Computed values

Cu2VBr5 (I4/m), (110) surface, slab: large / r2SCAN / E_ads(H) from r2SCAN: 1.07 eV / energy of adsorption of CO (r²SCAN meta-GGA): -0.57 eV / ΔE(H*) − ΔE(CO*) computed with r2SCAN: 1.64 eV
Fe19As10(001) (P4), slab: large / r2SCAN / E_ads(H) from r2SCAN: 0.36 eV / E_ads(S) from r2SCAN: -0.22 eV / E_ads(H) − E_ads(S) (r2SCAN): 0.58 eV